amorphous InGaZnO_x (In/Ga/Zn molar ratio 3/1/2), O atom (neighbours Ga at 1.86 Å (which has 4 O), Ga at 1.89 Å (4 O), Ga at 1.98 Å (3 O); 3.29 Å from the defect) at an O vacancy (charge 0; the missing O was bonded to 2 In, 1 Ga and 1 Zn; nearest metals In at 1.7 Å, Ga at 1.8 Å, In at 2.7 Å, Zn at 2.7 Å and Ga at 3.6 Å) / r2SCAN with a full core hole (remark: such values missed their lab check; a learned potential made the glass) / shift of the onset of the O K-edge absorption (relative to the same atom without the defect) -0.66 eV / shift of the centroid of the O K-edge absorption (relative to the same atom without the defect) -0.18 eV
amorphous Ga-Zn oxide (Ga:Zn = 5:1), O atom (of a hydroxyl; neighbours Zn at 1.98 Å (which has 5 O), Ga at 2.11 Å (5 O), Ga at 2.18 Å (5 O); H at 0.969 Å; 0.97 Å from the defect) at interstitial H (charge +1; as a hydroxyl; nearest metals Ga at 2.4 Å, Zn at 2.4 Å, Ga at 2.6 Å, Ga at 3.1 Å and Ga at 3.2 Å) / LAK with a full core hole on r2SCAN geometries (remark: such values missed their lab check; a learned potential made the glass) / shift of the onset of the O K-edge absorption (relative to the same atom without the defect) 1.61 eV / shift of the centroid of the O K-edge absorption (relative to the same atom without the defect) 0.37 eV
amorphous In-Zn oxide (In:Zn = 1:1), O atom (neighbours Zn at 1.89 Å (which has 3 O), Zn at 1.99 Å (4 O), Zn at 2.10 Å (6 O), In at 2.19 Å (6 O); 2.65 Å from the defect) at an O vacancy (charge 0; the missing O was bonded to 1 In and 3 Zn; nearest metals In at 1.9 Å, Zn at 2.0 Å, Zn at 2.3 Å, Zn at 2.4 Å and In at 2.9 Å) / r2SCAN with a full core hole (remark: such values missed their lab check; a learned potential made the glass; it may ionize in a larger cell) / shift of the onset of the O K-edge absorption (relative to the same atom without the defect) -0.25 eV / shift of the centroid of the O K-edge absorption (relative to the same atom without the defect) 0.05 eV
amorphous In-Ga oxide (In:Ga = 1:2), O atom (neighbours Ga at 1.80 Å (which has 4 O), Ga at 1.92 Å (4 O), In at 2.22 Å (6 O); 3.12 Å from the defect) at an O vacancy (charge 0; the missing O was bonded to 3 Ga; nearest metals Ga at 1.5 Å, Ga at 1.6 Å, Ga at 2.6 Å, In at 3.1 Å and Ga at 3.4 Å) / LAK with a full core hole on r2SCAN geometries (remark: such values missed their lab check; a learned potential made the glass) / shift of the onset of the O K-edge absorption (relative to the same atom without the defect) -0.47 eV / shift of the centroid of the O K-edge absorption (relative to the same atom without the defect) 0.07 eV
amorphous InGaZnO4 of low density (5.24 g/cm³), O atom (neighbours Ga at 1.86 Å (which has 3 O), Zn at 1.99 Å (4 O), In at 2.09 Å (5 O); 2.78 Å from the defect) at an O vacancy (charge 0; the missing O was bonded to 2 Ga and 1 Zn; nearest metals Ga at 1.3 Å, Ga at 1.5 Å, Zn at 3.1 Å, Ga at 3.9 Å and In at 3.9 Å) / r2SCAN with a full core hole (remark: such values missed their lab check; a learned potential made the glass) / shift of the onset of the O K-edge absorption (relative to the same atom without the defect) -0.43 eV / shift of the centroid of the O K-edge absorption (relative to the same atom without the defect) -0.08 eV
amorphous In-Ga-Zn oxide (In:Ga:Zn = 1:3:6), O atom (neighbours Ga at 1.87 Å (which has 4 O), Zn at 1.99 Å (4 O), Zn at 2.02 Å (4 O), Zn at 2.26 Å (3 O); 3.45 Å from the defect) at an O vacancy (charge 0; the missing O was bonded to 4 Zn; nearest metals Zn at 1.6 Å, Zn at 1.8 Å, Zn at 1.8 Å, Zn at 2.9 Å and Zn at 3.1 Å) / r2SCAN with a full core hole (remark: such values missed their lab check; a learned potential made the glass) / shift of the onset of the O K-edge absorption (relative to the same atom without the defect) -0.32 eV / shift of the centroid of the O K-edge absorption (relative to the same atom without the defect) -0.10 eV
amorphous In-Ga-Zn oxide (In:Ga:Zn = 3:1:1), O atom (of a hydroxyl; neighbours Ga at 1.93 Å (which has 5 O), Ga at 2.11 Å (6 O), In at 2.62 Å (6 O); H at 0.982 Å; 0.98 Å from the defect) at interstitial H (charge +1; as a hydroxyl; nearest metals Ga at 2.4 Å, In at 2.6 Å, Ga at 2.6 Å, In at 2.9 Å and In at 2.9 Å) / LAK with a full core hole on r2SCAN geometries (remark: such values missed their lab check; a learned potential made the glass) / shift of the onset of the O K-edge absorption (relative to the same atom without the defect) 1.83 eV / shift of the centroid of the O K-edge absorption (relative to the same atom without the defect) 0.80 eV
amorphous In-Ga-Zn oxide (In:Ga:Zn = 3:2:1), O atom (neighbours Ga at 1.81 Å (which has 4 O), In at 2.07 Å (5 O), In at 2.13 Å (6 O); 3.73 Å from the defect) at an O vacancy (charge 0; the missing O was bonded to 2 In, 1 Ga and 1 Zn; nearest metals Ga at 1.5 Å, In at 2.1 Å, In at 2.6 Å, Zn at 2.9 Å and Zn at 3.0 Å) / r2SCAN with a full core hole (remark: such values missed their lab check; a learned potential made the glass) / shift of the onset of the O K-edge absorption (relative to the same atom without the defect) -0.28 eV / shift of the centroid of the O K-edge absorption (relative to the same atom without the defect) 0.23 eV
indium gallium oxide (amorphous, 2 In per 1 Ga), O atom (of a hydroxyl; neighbours In at 2.13 Å (which has 6 O), In at 2.29 Å (6 O), In at 2.31 Å (5 O); H at 0.989 Å; 0.99 Å from the defect) at interstitial H (charge +1; as a hydroxyl; nearest metals In at 2.3 Å, In at 2.6 Å, In at 2.7 Å, In at 2.7 Å and Ga at 3.0 Å) / r2SCAN with a full core hole (remark: such values missed their lab check; a learned potential made the glass) / shift of the onset of the O K-edge absorption (relative to the same atom without the defect) 1.49 eV / shift of the centroid of the O K-edge absorption (relative to the same atom without the defect) 0.82 eV
amorphous Ga2O3, O atom (neighbours Ga at 1.86 Å (which has 4 O), Ga at 1.87 Å (4 O), Ga at 1.92 Å (4 O); 2.07 Å from the defect) at an O vacancy (charge +2; the missing O was bonded to 3 Ga; nearest metals Ga at 2.1 Å, Ga at 2.2 Å, Ga at 3.0 Å, Ga at 3.1 Å and Ga at 3.3 Å) / LAK with a full core hole on r2SCAN geometries (remark: such values missed their lab check; a learned potential made the glass) / shift of the onset of the O K-edge absorption (relative to the same atom without the defect) 0.38 eV / shift of the centroid of the O K-edge absorption (relative to the same atom without the defect) -0.32 eV
indium zinc oxide (amorphous, 1 In per 5 Zn), O atom (of a hydroxyl; neighbours Zn at 1.99 Å (which has 4 O), Zn at 2.04 Å (4 O), Zn at 2.10 Å (5 O); H at 0.966 Å; 0.97 Å from the defect) at interstitial H (charge +1; as a hydroxyl; nearest metals Zn at 2.3 Å, Zn at 2.4 Å, Zn at 2.4 Å, Zn at 2.5 Å and Zn at 2.9 Å) / r2SCAN with half a core hole (remark: such values missed their lab check; a learned potential made the glass; includes a lasting rearrangement of the glass) / shift of the onset of the O K-edge absorption (relative to the same atom without the defect) 2.25 eV / shift of the centroid of the O K-edge absorption (relative to the same atom without the defect) 1.56 eV
amorphous InGaZnO_x (In/Ga/Zn molar ratio 1/4/1), O atom (neighbours Ga at 1.86 Å (which has 5 O), Ga at 1.87 Å (5 O), Ga at 1.94 Å (5 O); 2.64 Å from the defect) at an O vacancy (charge 0; the missing O was bonded to 1 In, 1 Ga and 1 Zn; nearest metals In at 2.3 Å, Zn at 2.3 Å, Ga at 2.6 Å, Ga at 2.6 Å and Zn at 3.2 Å) / r2SCAN with a full core hole (remark: such values missed their lab check; a learned potential made the glass; it may ionize in a larger cell; includes a lasting rearrangement of the glass) / shift of the onset of the O K-edge absorption (relative to the same atom without the defect) -0.29 eV / shift of the centroid of the O K-edge absorption (relative to the same atom without the defect) 0.30 eV
amorphous InGaZnO_x (In/Ga/Zn molar ratio 2/1/3), O atom (neighbours Zn at 1.89 Å (which has 5 O), Ga at 1.92 Å (4 O), Zn at 1.97 Å (4 O), In at 2.45 Å (6 O); 3.93 Å from the defect) at an O vacancy (charge +2; the missing O was bonded to 2 In, 1 Ga and 1 Zn; nearest metals In at 2.2 Å, Ga at 2.3 Å, In at 2.3 Å, Zn at 2.9 Å and Zn at 3.4 Å) / r2SCAN with half a core hole (remark: such values missed their lab check; a learned potential made the glass; includes a lasting rearrangement of the glass) / shift of the onset of the O K-edge absorption (relative to the same atom without the defect) 0.01 eV / shift of the centroid of the O K-edge absorption (relative to the same atom without the defect) 0.13 eV
gallium zinc oxide (amorphous, 1 Ga per 2 Zn), O atom (neighbours Zn at 1.95 Å (which has 4 O), Zn at 1.98 Å (4 O), Zn at 2.01 Å (4 O), Zn at 2.02 Å (3 O); 3.26 Å from the defect) at an O vacancy (charge 0; the missing O was bonded to 4 Zn; nearest metals Zn at 1.5 Å, Zn at 1.6 Å, Zn at 1.9 Å, Zn at 2.2 Å and Zn at 3.1 Å) / LAK with a full core hole on r2SCAN geometries (remark: such values missed their lab check; a learned potential made the glass) / shift of the onset of the O K-edge absorption (relative to the same atom without the defect) -0.40 eV / shift of the centroid of the O K-edge absorption (relative to the same atom without the defect) -0.05 eV
indium zinc oxide (amorphous, 1 In per 2 Zn), O atom (of a hydroxyl; neighbours Zn at 2.05 Å (which has 4 O), Zn at 2.10 Å (5 O), In at 2.30 Å (6 O); H at 0.969 Å; 0.97 Å from the defect) at interstitial H (charge +1; as a hydroxyl; nearest metals Zn at 2.4 Å, Zn at 2.5 Å, Zn at 2.6 Å, Zn at 2.7 Å and In at 2.7 Å) / r2SCAN with half a core hole (remark: such values missed their lab check; a learned potential made the glass) / shift of the onset of the O K-edge absorption (relative to the same atom without the defect) 2.37 eV / shift of the centroid of the O K-edge absorption (relative to the same atom without the defect) 1.44 eV
amorphous Ga-Zn oxide (Ga:Zn = 2:1), O atom (neighbours Ga at 1.97 Å (which has 4 O), Zn at 1.97 Å (4 O), Zn at 2.10 Å (4 O), Zn at 2.11 Å (4 O); 3.89 Å from the defect) at an O vacancy (charge 0; the missing O was bonded to 3 Ga; nearest metals Ga at 1.6 Å, Ga at 1.7 Å, Zn at 3.4 Å, Zn at 3.4 Å and Ga at 3.5 Å) / r2SCAN with a full core hole (remark: such values missed their lab check; a learned potential made the glass; includes a lasting rearrangement of the glass) / shift of the onset of the O K-edge absorption (relative to the same atom without the defect) -0.08 eV / shift of the centroid of the O K-edge absorption (relative to the same atom without the defect) -0.36 eV